GaMe3 adsorbed on bare α-MoO3(010), adsorbed as the whole molecule, 0.77 per square nanometre | r2SCAN+rVV10 (remark: the gap nearly closes, so it's sensitive to the cell and method; at best metastable, as a reacted form is lower in r2SCAN+rVV10) | net atoms-in-molecules (Bader) charge on the adsorbate: 0.16 e | adsorption-induced vacuum level shift: -0.13 eV
atomic H adsorbed on dried amorphous SiO2, with strained, exposed Si and 1.4 free OH per nm², coverage 0.69 per nm² | r2SCAN+rVV10 (remark: one small patch, and a learned potential made the glass; the surface is metastable, as it has a lower form; a bond of the surface opens) | net atoms-in-molecules (Bader) charge on the adsorbate: 0.62 e | adsorption-induced vacuum level shift: -0.18 eV | size of the Hirshfeld-partitioned spin moment on the adsorbed species: 0.00 μB
atomic N adsorbed on Si0.5Ge0.5(100), with OH on each dimer's Si and H on its Ge, on alternate sides of the row, adsorbate loading of 0.82 per nm² | r2SCAN+rVV10 (remark: the gap nearly closes, so it's sensitive to the cell and method; one random arrangement of the alloy; a bond of the surface opens) | net atoms-in-molecules (Bader) charge on the adsorbate: -2.02 e | adsorption-induced vacuum level shift: 0.04 eV | size of the Hirshfeld-partitioned spin moment on the adsorbed species: 0.35 μB
CH3CH2CH2 on Cu(111) | rev-vdW-DF2 | net QTAIM charge on the adsorbate: -0.25 e | ΔΦ (after minus before adsorption) at one adsorbate per 0.9 nm²: -0.48 eV | highest harmonic vibrational frequency of the adsorbate: 3004 cm⁻¹
Mo((CH3)3CN)(N(CH3)2) adsorbed on Mo(321) | rev-vdW-DF2 (remark: a ligand is bound by another atom than usual) | net QTAIM charge on the adsorbate: -1.22 e | ΔΦ (after minus before adsorption) at one adsorbate per 1.11 nm²: -0.99 eV | highest harmonic vibrational frequency of the adsorbate: 3004 cm⁻¹
SiMeCl3 adsorbed on bare Si(100), with buckled dimers (p(2×2)), adsorbed as the whole molecule, 0.85 per square nanometre | r2SCAN+rVV10 (remark: at best metastable, as a reacted form is lower in r2SCAN+rVV10) | net atoms-in-molecules (Bader) charge on the adsorbate: -0.02 e | adsorption-induced vacuum level shift: -0.46 eV
ZrCl4 adsorbate on a bare β-Si3N4(0001) slab, adsorbed as the whole molecule, 0.67 per square nanometre | r2SCAN+rVV10 (remark: the surface is metastable, as it has a lower form) | net atoms-in-molecules (Bader) charge on the adsorbate: -0.43 e | adsorption-induced vacuum level shift: 0.14 eV
N2H4 adsorbed on amorphous HfO2 with 6.7 OH per nm², coverage 0.84 per nm², intact | r2SCAN+rVV10 (remark: one small patch, and a learned potential made the glass) | net atoms-in-molecules (Bader) charge on the adsorbate: 0.07 e | adsorption-induced vacuum level shift: -0.28 eV
TiBr4 on clean TiN(100), adsorbed as the whole molecule, 0.86 per square nanometre | r2SCAN+rVV10 | net atoms-in-molecules (Bader) charge on the adsorbate: -0.89 e | Φ(with adsorbate) − Φ(without adsorbate): 1.31 eV
PH on Rh(111) | rev-vdW-DF2 | net QTAIM charge on the adsorbate: 0.18 e | ΔΦ (after minus before adsorption) at one adsorbate per 1.01 nm²: -0.31 eV | highest harmonic vibrational frequency of the adsorbate: 2246 cm⁻¹
SiClF on the Si-terminated (110) surface of Mo5Si3 | rev-vdW-DF2 | net QTAIM charge on the adsorbate: -0.22 e | ΔΦ (after minus before adsorption) at one adsorbate per 1.01 nm²: 0.51 eV | highest harmonic vibrational frequency of the adsorbate: 804 cm⁻¹
ZrCp(NMe2)3 adsorbed on bare AlN(10-10), coverage 0.59 per nm², intact | r2SCAN+rVV10 (remark: partly dissociated, with a bond stretched by over 18%; at best metastable, as a reacted form is lower in r2SCAN+rVV10) | net atoms-in-molecules (Bader) charge on the adsorbate: -0.30 e | adsorption-induced vacuum level shift: -0.79 eV
H2Se adsorbed on bare Ir(111), coverage 0.98 per nm², intact | r2SCAN+rVV10 (remark: at best metastable, as a reacted form is lower in r2SCAN+rVV10) | net atoms-in-molecules (Bader) charge on the adsorbate: 0.29 e | Φ(with adsorbate) − Φ(without adsorbate): -0.87 eV
Ni(cyclo[CCHCHCHCH]) adsorbed on Al/Ni-terminated NiAl(110) precovered with 3.2 I per nm², 0.94 nm² cell | rev-vdW-DF2 | net QTAIM charge on the adsorbate: -1.51 e | change in surface work function after adsorption: -0.15 eV | highest harmonic vibrational frequency of the adsorbate: 3097 cm⁻¹
atomic O adsorbed on fluorinated wurtzite ZnO(10-10), with 11.9 F per nm², adsorbate loading of 0.75 per nm² | r2SCAN+rVV10 (remark: the surface is metastable, as it has a lower form; a bond of the surface opens) | net atoms-in-molecules (Bader) charge on the adsorbate: -0.71 e | adsorption-induced vacuum level shift: -0.08 eV | size of the Hirshfeld-partitioned spin moment on the adsorbed species: 0.00 μB
SiClF adsorbed on Si-terminated tetragonal MoSi2(112) | rev-vdW-DF2 | net QTAIM charge on the adsorbate: -0.08 e | ΔΦ (after minus before adsorption) at one adsorbate per 1.24 nm²: 0.36 eV | highest harmonic vibrational frequency of the adsorbate: 812 cm⁻¹